ZrPd₅Au₆ (Immm, No. 71) by r2SCAN → imaginary dielectric function ε_2 (interband only) at 0.5 eV 91, imaginary dielectric function ε_2 (interband only) at 0.75 eV 47, imaginary dielectric function ε_2 (interband only) at 1 eV 34, imaginary dielectric function ε_2 (interband only) at 1.25 eV 29, imaginary dielectric function ε_2 (interband only) at 1.5 eV 31, imaginary dielectric function ε_2 (interband only) at 2 eV 21
Hf₃Ni₄Sb₂As₂ (I4̄2m, No. 121) by r2SCAN → electron effective mass m* 0.39 m_0
HfTa5C6 (C2/m) by r2SCAN → ΔE_f -0.77 eV/atom
C₁₃H₁₉NO₄S (P2₁, No. 4) by r2SCAN+rVV10 → energy spacing of the two uppermost valence bands 0.00 eV
Ti2TeSe3 (Pm) by HSE06 → calculated E_g (with SOC) 0.00 eV
Sc₃HfRh₂ (Pmc2₁, No. 26) by r2SCAN → unscreened Drude plasma frequency ħω_p 2.14 eV, smallest eigenvalue of the unscreened plasma frequency tensor 1.47 eV, ħω of the lowest plasmon 13.11 eV, α_s (opaque sample) 47 %, T_lum (film thickness 10 nm) 26 %, bandwidth of hyperbolic dispersion 0.00 eV
CuMg₂InS₄ (I4̄2m, No. 121) by r2SCAN shifted to the HSE06 gap → calculated blueshift of the absorption onset from the bandgap 0.03 eV, photon energy at which the direct absorption coefficient reaches 10 μm⁻¹ 3.26 eV, optical absorption coefficient for vertical transitions at a wavelength of 589 nm 0.00 per μm, ideal solar cell efficiency for a 0.5 μm thick absorber with direct absorption only 13.3 %
Ca2Ir2Al3 (C2/m) by r2SCAN → calcium electric field gradient (V_zz) -4.36 ×10²¹ V/m², EFG asymmetry parameter η at the Ca site 0.32, size of the Ca NMR quadrupolar coupling C_Q 4.30 MHz, frequency of the uppermost Ca NQR line 0.912 MHz
FeGa₃ (P4₂/mnm, No. 136) by r2SCAN → E_above_hull 0.0 meV atom⁻¹, atomisation energy per atom 3.40 eV/atom, D_calc 7.08 g/cm³
Au₂InSb (P6̄m2, No. 187) by r2SCAN → bandwidth of hyperbolic dispersion 0.00 eV, mean interband ε″ (800–2500 nm) 39
CaMg2NpO6 (R3) by r2SCAN+U → total magnetic moment per atom 0.10 μB/atom
SrMgSF₂ (P4mm, No. 99) by r2SCAN → mean Bader effective charge Q_B of Sr 1.59 e, mean Bader effective charge Q_B of Mg 1.77 e, mean Bader effective charge Q_B of S -1.54 e, mean Bader effective charge Q_B of F -0.91 e
ZrCrIn₅ (P4/mmm, No. 123) by r2SCAN → ΔE_f -0.13 eV/atom
RbLiNd2S4 (Cmcm) by r2SCAN+rVV10 → hole eff. mass (c direction) 0.76 m_0, hole effective mass along the a axis 2.6 m_0, effective mass of holes in the b direction 5.4 m_0
NiPdCuZn (F-43m) by r2SCAN → R(450 nm) 57 %, R(550 nm) 62 %, R(633 nm) 64 %, R(650 nm) 64 %
BiPt3O6 (Cmmm) by r2SCAN → imaginary dielectric function ε_2 (interband only) at 0.5 eV 9.6, imaginary dielectric function ε_2 (interband only) at 0.75 eV 12, imaginary dielectric function ε_2 (interband only) at 1 eV 7.1, imaginary dielectric function ε_2 (interband only) at 1.25 eV 4.5, imaginary dielectric function ε_2 (interband only) at 1.5 eV 2.3, imaginary dielectric function ε_2 (interband only) at 2 eV 5.6